Formula  System  Method  Remark  Number of free electrons donated by each dopant atom
MgZnO₂ (Pmc21) with 12.5% of the Mg sites occupied by Si (2.6×10²¹ cm⁻³)  atomically ordered alloy, neutral dopants on a regular lattice, r2SCAN cell of the dopant-free crystal, SOC off  DFT (r2SCAN)  not checked against measurements  2
Nb-doped β-Ga₂O₃ (C2/m, 1.67% of Ga sites substituted, 6.3×10²⁰ cm⁻³)  neutral dopant in a periodic supercell, site coordinated by 6 O, undoped r2SCAN lattice parameters, C_s site symmetry, without SOC  DFT (r2SCAN)  not checked against measurements; one dopant per cell can't show mixed charge states; dopant states pin the Fermi level, so the carrier count is an estimate  0.84
Br:CdSe in the wurtzite (P6₃mc) structure at [Br] = 4.9×10²⁰ cm⁻³, i.e. 2.78% of the Se sites  regular array of uncharged dopant atoms, r2SCAN+rVV10-optimized cell of the undoped host, spin-orbit effects omitted  DFT (r2SCAN)  not checked against measurements  1
InGaZnO4 (R3m) with W on 6.25% of the Zn sites (7.7×10²⁰ cm⁻³)  crystal with Ga and Zn in separate layers, periodic array of neutral dopants, at the undoped r2SCAN lattice, site symmetry 3m, no spin-orbit coupling  DFT (r2SCAN)  not checked against measurements; one dopant per cell can't show mixed charge states  2
Sb_Sn-doped Zn₂SnO₄ (P₄₁₂₂) at 12.5% site fraction, 1.5×10²¹ Sb/cm³  neutral dopants arranged periodically, fixed undoped r2SCAN cell, without spin-orbit interaction  TASK on r2SCAN geometries  not checked against measurements  1